According to DFT (LDA), Hf substituting for Ti (site 1 of 2) in ZrTi2NbN4 (space group P4mm) (1 in 8) has a density of states within about 0.4 eV of the Fermi level of 0.434 states/eV per atom.

According to DFT (r2SCAN), zirconium vanadium carbide (ZrV3C4) (space group R-3m) has a lattice constant a of 3.039 Å and a lattice constant c of 29.63 Å.

At the MS1 level, the Al-In-Cu compound AlInCu (space group Ima2) shows a density of states within about 0.4 eV of the Fermi level of 0.341 states/eV per atom.

At the DFT (r2SCAN) level, a neutral H interstitial in Na10SrSn12 (space group I-43m) (46-atom cell) shows a largest shift of a host atom of 0.302 Å.